Calculated properties

With LAK on r2SCAN geometries, we obtain for an O atom (neighbours Ga at 1.83 Å (which has 4 O), Zn at 2.07 Å (4 O), Zn at 2.07 Å (3 O), In at 2.14 Å (6 O); 3.06 Å from the defect) at an O vacancy (charge +2; the missing O was bonded to 1 In, 1 Ga and 1 Zn; nearest metals Zn at 2.1 Å, In at 2.5 Å, Ga at 3.0 Å, Ga at 3.1 Å and Ga at 3.5 Å) in a-InGaZnO4 (cooling rate 270 K/ps) (remark: such values missed their lab check; a learned potential made the glass; the sign means little, as η is near 1) a C_Q (e²qQ/h) of ¹⁷O of 2.40 MHz and an EFG asymmetry parameter η of 0.89.